At the HSE06 level, monoclinic TiNbRu₄Rh₂Al₄ [C2/m, monoclinic] shows a transverse speed of sound in a polycrystal of 3.832 km/s and an elastic Debye temperature of 530.0 K.
According to MACE-MPA-0 (machine-learned potential), triclinic ordered ZnSiPSb₀.₅As₀.₅ [P1, triclinic] has a transverse speed of sound in a polycrystal of 2.762 km/s and an elastic Debye temperature of 327.6 K.